DFT results

crystal & symmetry & method & result \\
\hline
Heusler Fe$_2$TiAl & - & r²SCAN & shear modulus 113 GPa; Young's modulus 283 GPa \\
tetragonal CdNi$_2$O$_4$ & No. 141 & r²SCAN+U & largest atomic moment 1.03 μB; magnetisation 0.30 T; lead of parallel spins over the best other order 2 meV per magnetic atom \\
orthorhombic Pb$_2$TiTcO$_6$ & No. 38 & r²SCAN+U & volume 12.6 Å³/atom \\
CsSbF6 & R-3 & GGA-PBE & density 3.71 g/cm³; energy above competing phases -124 meV/atom; cohesive energy 3.86 eV/atom \\
tetragonal GdNb$_2$Mo$_2$H$_5$ & No. 139 & r²SCAN & volume 10.8 Å³/atom \\
hexagonal PdAu$_2$Bi$_3$ & No. 186 & r²SCAN & net magnetic moment 0.00 μB/atom \\
orthorhombic Ag$_2$HgSnS$_4$ & No. 31 & r²SCAN+rVV10 & net magnetic moment 0.00 μB/atom \\
tetragonal LiMnP & No. 93 & r²SCAN+rVV10 & largest altermagnetic splitting 0.30 eV; mean altermagnetic splitting 0.052 eV; lead of the best altermagnetic order over the best other 36.0 meV per magnetic atom \\